orthorhombic Co2Cr2Ni3Pt (Fmmm); GGA-PBEsol (remark: doubtful); ΔE_mix vs. P4/mmm CrCoPt2 and P4/mmm CrCoNi2: 16.28 meV/atom; Hill-averaged Poisson ratio: 0.250; longitudinal sound velocity vl (polycrystalline): 6.106 km s⁻¹; S-wave velocity of the polycrystalline material: 3.523 km s⁻¹; θD from elastic constants: 518.9 K
orthorhombic CoCrNiPt (Pmmm); r²SCAN (remark: doubtful); ΔE_mix vs. P4/mmm CrCoPt2 and P4/mmm CrCoNi2: -8.034 meV/atom